Calculated properties

the gas-phase reaction Te(nPr)2 → Te(nPr) + nPr by PBE0-D3(BJ) → reaction enthalpy for bond cleavage at 298 K 211.8 kJ mol⁻¹, entropy of reaction, ΔS_rxn (T = 298 K, P = 1 bar) 197 J/(mol K)
bare α-Al2O3(0001), Ta atom (in C8H24N4Ta; bonded to 4 N, and to O of the surface) of reacted Ta(NMe2)5 (split into C8H24N4Ta (on Al and O) and C2H6N (on Al)), coverage 0.73 per nm² by r2SCAN+rVV10 (remark: other products may be lower) → min. Ta-N bond distance 1.90 angstrom, longest Ta–N bond length 2.19 angstrom, r(Ta_ads–O_surf) 2.10 angstrom, z coordinate relative to the highest non-hydrogen atom of the slab without adsorbate 2.3 angstrom
interstitial O at the Σ75 (3 -4 0)/(2 -11 10) 52.2° asymmetric grain boundary in CsCl-type RuAl, position 90 in the MLIP stability order of 127 sites (most stable = 1), coverage of 0.75 solute atoms per nm² by r2SCAN + Landauer transport (remark: this method missed its lab check on pure metals' clean boundaries) → impurity-induced excess boundary resistance (resistance × area) 0.268 fΩ m², RA product 1.61 fΩ m², ⟨R⟩ for electrons impinging from the (3 -4 0) grain 68.6 %, ⟨R⟩ for electrons impinging from the (2 -11 10) grain 68.7 %, areal Landauer conductance 0.4267 ×10¹⁵ S/m²
monoclinic InGaZnO₄ in P2/m, Ag interstitial migration, with its cations ordered, path: the lowest for long-range travel along one line, charge +1 by DFT-PBEsol (remark: a rival form or path lies close; not checked against measurements) → minimum eigenvalue of ΔP_ij = P_ij(saddle) − ⟨P_ij(ground state)⟩, averaged over orientations, P being the elastic dipole tensor (positive for expansion) -9.4 eV, ΔP_2 (ΔP_1 ≤ ΔP_2 ≤ ΔP_3), principal values of the saddle-point elastic dipole minus the orientation-averaged ground-state dipole, positive = expansive -3.0 eV, largest principal value of the saddle-point elastic dipole tensor relative to the orientationally averaged ground-state dipole tensor (positive for lattice expansion) 3.2 eV
one F atom replacing one O atom in amorphous Ga-Zn oxide (Ga:Zn atomic ratio 1:5), site: O, original coordination: 4 Zn (1.82, 2.05, 2.12, 2.18 Å) by DD-PBE0 (remark: a learned potential made the glass; not checked against measurements; one site in one model) → (+/-) defect level below the bottom of the conduction band 0.26 eV
gaseous RuMeCl, name: chloro(methyl)ruthenium by ωB97M-V//ωB97X-D3(BJ) (remark: a ground state's spin is unsure) → E(cation//cation) − E(cation//neutral) -1.04 eV, energy of the relaxed anion relative to the anion at the neutral geometry -0.10 eV
Ru(OH)F₄* → RuOF₄* + H* on Ru(0001) by harmonic transition-state theory on r2SCAN+rVV10//rev-vdW-DF2 (remark: the same calculation in rev-vdW-DF2 missed its lab check on barriers) → log10 of the rate constant of the forward reaction in s⁻¹ at 200 °C 3.6, log10 of the rate constant of the forward reaction in s⁻¹ at 300 °C 5.3, log10 of the rate constant of the forward reaction in s⁻¹ at 400 °C 6.5, log10 of the reverse rate constant in s⁻¹ at 300 °C, per site at unit coverages 3.2
amorphous HfO₂ with 6.7 OH groups/nm², O atom (in Cl2HHfO; bonded to H and Hf, and to Hf of the surface; accepting an H bond from O) of the adsorbed product of the step O-HfCl3* + H2O → O-HfCl2(OH)* + HCl (earlier: HfCl4 binds at O-H and loses Cl as HCl), surface concentration Γ = 0.84 nm⁻² by PBEsol ΔSCF on r2SCAN+rVV10 geometries (remark: not checked against measurements; one small patch, and a learned potential made the glass; the product may have lower forms) → E_B(O 1s) − E_B(O 1s of O bonded to 2 H in gas-phase H₂O) -3.44 eV
surface reaction BF_ads + H_ads → HF_ads + B_ads on Ir(211) by rev-vdW-DF2 → transition-state B–F bond length for the bond being broken 2.01 angstrom, F–H distance in the transition state, forming bond 0.97 angstrom, modulus of the imaginary harmonic frequency of the transition structure on a rigid slab 94 cm⁻¹, q_Bader(ads) at the TS 0.34 e, ZPE(TS) − ZPE(reactant state) 0.03 eV
W(110) (clean) vs. a-SiO₂ (4.1 OH nm⁻²), initial uptake of HfCl4 after the inhibitor trichloro(propyl)silane (100 Pa; a layer with a one-molecule gap in each cell wherever it stays), under 10 Pa of precursor by transition-state theory on rev-vdW-DF2//r2SCAN+rVV10 (no better than guessing on published processes) (remark: this method missed its lab check on sticking probabilities; first steps on ideal surfaces, not a film's selectivity; one patch of a glass that a learned potential made; the slab has a lower form; this approach missed its lab check on selectivity; uptake on W(110) is rough) → base-10 logarithm of the uptake rate on W(110) relative to SiO₂ at 150 °C 0.1, base-10 logarithm of the uptake rate on W(110) relative to SiO₂ at 250 °C 0.4
gaseous Co(acac)2, name: bis(acetylacetonato)cobalt by PBE0-D3(BJ)//ωB97X-D3(BJ) → doublet-state electronic energy with respect to the quartet state 0.55 eV
Si(GeH₃)₂(SiH₃)-H + HF (Si-H cleavage in water, SiGe cluster model), microsolvated by 3 extra waters, 1 mol/L etchant, associative route by PBE0-D3(BJ)/SMD//B3LYP-D4 (remark: this method missed its lab check; in ωB97M-V/SMD it lies below a neighboring minimum, so is no barrier from that side) → G(TS1) − ΣG(isolated reactants) at 25 °C (Si–F bond formation and 2 H transfers) 79.2 kJ mol⁻¹